Calculated properties

## underdense amorphous InGaZnO₄ of density 5.24 g/cm³, Zn atom (with a share of the trapped electrons; neighbours O at 1.95 and 2.27 Å; H at 1.75 Å; nearest metal Ga at 2.32 Å; 1.75 Å from the defect) at an O vacancy holding one H (charge -1; as H on metal; the missing O was bonded to 1 In and 2 Zn; nearest metals Zn at 1.9 Å, In at 2.4 Å, Zn at 2.8 Å, Ga at 3.2 Å and Ga at 3.4 Å)
LAK on r2SCAN geometries results
remark: such values missed their lab check; a learned potential made the glass; metals trap two of the electrons, and in HSE06 such forms are almost never as stable as charge +1; the sign means little, as η is near 1
quadrupole coupling C_Q of ⁶⁷Zn: 34.1 MHz
field-gradient asymmetry η: 0.93